DFT results

We ran r2SCAN+rVV10//rev-vdW-DF2 on the reaction RuCp2(g) + 2.024 Al(CH3)3(g) → RuAl(s) + 1.024 Al(CH3)2Cp(g) + 4/3 CpH(g) + 47/21 CH4(g) (remark: this method missed its lab check, putting depositions too far uphill) and found that its electronic energy change of the reaction, ΔE is -2.08 eV, its reaction free energy at 200 °C with each gas at 1 bar is -2.75 eV, its reaction free energy at 300 °C with each gas at 1 bar is -2.89 eV and its reaction free energy at 400 °C with each gas at 1 bar is -3.03 eV.
When antipolar orthorhombic (Pbca) Hf0.5Zr0.5O2 with Gd on 12.5% of the cation sites and compensating vacancies on 3.12% of the O sites (stress-free, one quasi-random Hf14Zr14Gd4O62 cell) is calculated with r2SCAN+rVV10 (remark: not checked against measurements), the E − E_Pca2_1 is -1.7 meV per formula unit.
We ran PBE0-D3(BJ) on r2SCAN+rVV10 geometries on the reaction Hf-O + H2 → Hf-H + H-O of one molecule with one Hf-O bond in HfO$_{2}$ glass (at one 2.17 Å bond picked as typical, with the attacked Hf bonded to 7 O, and the leaving O to 4 Hf at angles of 101°, 106° and 130° to the bond) (remark: the same calculation in r2SCAN+rVV10 missed its lab check on reaction energies; a learned potential made the glass; other bonds change too; the search is unsure in glasses with a metal; the attacked bond doesn't fully break) and found that its energy of reaction from the separated gas molecule and glass, negative when energetically favored is 1.89 eV.
We ran DFT-r2SCAN on the non-dissociated screw dislocation in Ge in Fd$\bar{3}$m (Burgers vector 1/2⟨110⟩, line along ⟨110⟩, core structure: glide set, reconstructed with a double period, dipole array with cores 20 Å apart) (remark: not checked against measurements) and found that its min. core bond angle is 92 °, its θ$_{max}$ at the core is 126 °, its minimum relative change in atomic Voronoi volume at the dislocation core, relative to bulk is -3.3 % and its upper limit of the per-atom Voronoi volume change with respect to the perfect crystal, core region is 5.6 %.
When gaseous IrOBr2 (name: dibromooxoiridium) is calculated with ωB97M-V without VV10//ωB97X-D3(BJ), the dipole moment is 0.57 D.
When CH3Cl adsorbed on Si-terminated HfSi(210) (axes b < c < a) is calculated with r2SCAN+rVV10//rev-vdW-DF2 (remark: the same calculation in rev-vdW-DF2 missed its lab check on binding energies), the harmonic Gibbs free energy of adsorption at 10 Pa and 200 °C is 0.25 eV, the harmonic Gibbs free energy of adsorption at 10 Pa and 300 °C is 0.47 eV and the harmonic Gibbs free energy of adsorption at 10 Pa and 400 °C is 0.68 eV.
When W on Ga's site with added H near the interface of amorphous SiO2 on amorphous InGaZnO4 (model 2) (2.5 Å into the amorphous InGaZnO4 from interface 1) is calculated with DFT-r2SCAN (remark: one site in one model; includes a wider rearrangement of the stack; the passivant doesn't stay bonded at the defect; binding against interstitial H probably comes from the glass's unlike sites, not an attraction; an unsure charge correction; its depth differs with its charge; not checked against measurements), the binding energy (positive if bound) relative to interstitial H 5.0 Å into the amorphous InGaZnO$_{4}$, Fermi level at mid-gap of amorphous InGaZnO$_{4}$ is 0.68 eV.
When an In atom (with a share of the trapped electrons; neighbours O at 2.11, 2.14, 2.22 and 2.28 Å; nearest metal In at 3.09 Å; 3.44 Å from the defect) at interstitial H (charge -1; as a hydroxyl; nearest metals In at 2.5 Å, In at 2.6 Å, Zn at 2.6 Å, Zn at 2.7 Å and In at 2.9 Å) in amorphous InGaZnO_x (In/Ga/Zn molar ratio 5/1/6) is calculated with DFT-r2SCAN (remark: not checked against measurements; a learned potential made the glass; it may ionize in a larger cell; metals trap two of the electrons, and in HSE06 such forms are almost never as stable as charge +1; includes a lasting rearrangement of the glass; without the cell's charged background, about 0.2 eV higher per unit of positive charge; with the core hole its sign may differ), the In 1s XPS binding energy shift (initial-state approximation) referenced to the mean of all In sites in the defect-free film is 0.38 eV and the In 1s BE shift (initial state only, same atom, defective minus pristine) is 0.56 eV.
When the reaction Si-O + NH3 → Si-NH2 + H-O of one molecule with one Si-O bond in ordinary-density a-SiO$_{2}$ constructed with a bond-switching algorithm (at one 1.61 Å bond picked as typical, with the attacked Si bonded to 4 O, and the leaving O to 2 Si at an angle of 146° to the bond, before the molecule comes) is calculated with r2SCAN+rVV10 (remark: the glass is a bond-switching model), the net atomic charge on the attacked Si (Bader) is 3.27 e and the net atomic charge of the leaving O from Bader analysis is -1.63 e.
When the reaction CH3* + H* → CH4(g) (recombinative desorption) at two neighbouring atoms of a step's edge (Ge-CH3 and Ge-H) on otherwise H-saturated Si(001)(2×1) containing SB steps without rebonding (4.73 nm² cell) is calculated with r2SCAN+rVV10 (remark: this method missed its lab check on barriers; a spin crossing wasn't calculated; a state with two lone dangling bonds may have a lower, spin-polarized form), the activation energy barrier (E$_{a}$) is 2.48 eV.
We ran RPBE on r2SCAN+rVV10 geometries on one Pt atom on free-standing monolayer 1H-WSe2 with two Se vacancies, one in each face and as close as they can be (remark: the same calculation in r2SCAN+rVV10 missed its lab check; the saddle is unconfirmed) and found that its transition-state energy for penetration relative to the free atom is -2.05 eV and its energy relative to an adatom on the pristine sheet at the transition state for passing through is -0.31 eV.
We ran r2SCAN+rVV10 on antipolar orthorhombic (Pbca) Hf0.5Zr0.5O2 with Si on 9.38% of the cation sites (stress-free, one quasi-random Zr15Hf14Si3O64 cell) (remark: not checked against measurements) and found that its E − E_Pca2_1 is 23.0 meV per formula unit.
We ran LAK on r2SCAN geometries on an In atom (neighbours O at 2.12, 2.14, 2.14, 2.14, 2.33 and 2.41 Å; nearest metal In at 3.20 Å; 3.32 Å from the defect) at interstitial H (charge 0; as H on metal; nearest metals Zn at 1.9 Å, In at 2.1 Å, In at 2.4 Å, Zn at 2.8 Å and In at 3.3 Å) in amorphous In-Ga-Zn oxide (In:Ga:Zn = 3:1:2) (remark: a learned potential made the glass; the structure isn't a minimum in HSE06; the isotropic part lacks core polarization; this form is never the stable one in HSE06) and found that its ¹¹⁵In Fermi contact hyperfine coupling is -52.3 MHz, its ¹¹⁵In hyperfine interaction along the principal axis of weakest coupling is -51.2 MHz, its ¹¹⁵In hyperfine interaction along the principal axis of second-strongest coupling is -52.0 MHz and its principal ¹¹⁵In hyperfine coupling constant of greatest magnitude is -53.7 MHz.
We ran rev-vdW-DF2//r2SCAN+rVV10 on the etch step (*N)2(*NH)SiF + H2O(g) → (*N)2SiF(OH)···*NH2 (H2O adding across the Si-N back bond (to *NH); biaxially strained by +2%) on β-Si$_{3}$N$_{4}$(0001) with 6.0 × 10¹⁴ NH$_{2}$/cm² and 6.0 × 10¹⁴ NH/cm² (1.56 nm² cell) (remark: not checked against measurements) and found that its E$_{ads}$ = E(surface + reactant) − E(surface) − E(reactant) is -0.41 eV and its product energy relative to the separated reactants is 0.53 eV.
We ran harmonic transition-state theory on rev-vdW-DF2 on the reaction Ti(C6H6)* → Ti* + C6H6* on Si-terminated C49-TiSi2(021) (axes a < c < b) (remark: this method missed its lab check on barriers; only an estimate, as no saddle converged) and found that its decadic logarithm of the forward rate coefficient in s⁻¹ at 200 °C is -9.8, its decadic logarithm of the forward rate coefficient in s⁻¹ at 300 °C is -5.6, its decadic logarithm of the forward rate coefficient in s⁻¹ at 400 °C is -2.7 and its log10 of the reverse rate constant in s⁻¹ at 300 °C, per site at unit coverages is 7.9.
When polar Pca2₁ Hf$_{0.5}$Zr$_{0.5}$O$_{2}$ containing Sm on 6.25% of cation sites together with compensating O-site vacancies on 1.56% of O sites (stress-free, one quasi-random Hf15Zr15Sm2O63 cell) is calculated with DFT (LDA) (remark: not checked against measurements), the a lattice parameter is 5.216 Å, the b-axis lattice constant is 5.017 Å and the unit-cell dimension along the c axis is 5.048 Å.
When electron-impact ion-pair formation from gas-phase SbOF giving SbO⁺ and F⁻ is calculated with CCSD(T)//ωB97X-D3(BJ) (remark: not checked against measurements), the thermodynamic energy threshold E$_{thr}$ at 0 K is 9.35 eV.
We ran PBEsol ΔSCF on HSE06 geometries on the mean line of the regular Ga atoms inside the GaAs in a stack of pseudomorphic In0.5Ga0.5P on GaAs(001) (remark: one small model of the interface; the alloy is an ordered stand-in) and found that its Ga 2p core-level shift vs. GaCl$_{3}$ gas (solid BE from the GaAs VBM, gas BE from the vacuum level) is -9.14 eV.
When the aqueous cleavage of the Si-O bond of Si(OH)F2-OSiH3 (a cluster model of SiO2) by water (helped by acetic acid) (3 further explicit waters, etchant at 1 mol/L, associative path) is calculated with r2SCAN-D4/SMD//B3LYP-D4 (remark: this method missed its lab check), the ΔG(separated reactants → adduct IM3) at 25 °C is 34.9 kJ/mol and the relative Gibbs energy of the post-reaction complex (25 °C, separated reactants as zero) is 14.9 kJ/mol.
We ran rev-vdW-DF2 on the loss of one F atom from adsorbed CFO to the Rh(111) surface, leaving CO* and F* (remark: not checked against measurements) and found that its ΔE of reaction with adsorbates at infinite separation is -0.79 eV.
We ran r2SCAN+rVV10//rev-vdW-DF2 on the reaction cyclo[CH2CH2CH2CH2CH2CH2]* → cyclo[CH2CH2CH2CH2CH2CH]* + H* on Al-terminated γ-TiAl(110) (remark: not checked against measurements; the slab's lower magnetic state isn't used) and found that its ΔE of reaction with adsorbates at infinite separation is 0.23 eV.
We ran binary-encounter-Bethe (BEB) theory on Hartree-Fock orbitals with an ωB97M-V threshold on gaseous SiMe3(NCO) (name: (isocyanato)trimethylsilane) (remark: not checked against measurements) and found that its maximum total ionisation cross section by electron impact is 15.5 Å² and its electron energy at the peak of the ionisation cross section is 78 eV.
We ran DFT-r2SCAN on the Σ5 (310) symmetric tilt grain boundary about the [001] axis in L12 Al$_{3}$Sc, with Cl substituting for Sc (1.89 solute atoms per nm²) and found that its nearest-neighbour Cl–Al spacing (minimum) is 2.48 Å, its nearest-neighbour Cl–Sc spacing (minimum) is 2.63 Å and its grain boundary expansion relative to the clean boundary, measured along the boundary normal is 0.09 Å.
We ran r2SCAN+rVV10 on antipolar orthorhombic (Pbca) Hf$_{0.5}$Zr$_{0.5}$O$_{2}$ where Y occupies 6.25% of the cation sites and the O sublattice has 1.56% compensating and 3.12% uncompensated vacancies (stress-free, one quasi-random Hf15Zr15Y2O61 cell) and found that its volume per cation is 33.50 Å^3.